Simulation summary

| compound | symmetry | method | remark | energy of mixing from LiBiTi2O6 and LiBiHf2O6 in the R3 structure [meV/atom] |
|---|---|---|---|---|
| LiBiHfTiO6 | R3 | PBE | doubtful: it includes the strain energy of another functional's geometry | 9.448 |